Q: What does r²SCAN give for a (010) slab of beta-FeB in #62 (film thickness 5.9 Å)?
A: The magnetic moment is 1.02 μB/atom.

Q: What does LDA give for an ultrathin sheet of CrMnP2S6 in #5 (2L)?
A: The magnetic moment is 0.70 μB/atom.

Task: estimate the GGA-PBEsol result for a (001) slab of RuCoAl in #63 (film thickness 4.2 Å).
Answer: magnetic moment 0.75 μB/atom

Q: What does RPBE give for a (111)-oriented slab of Rh (thickness of about 11 Å, with substitution of the outermost Rh by Ni)?
A: The magnetic moment is 0.39 μB/atom.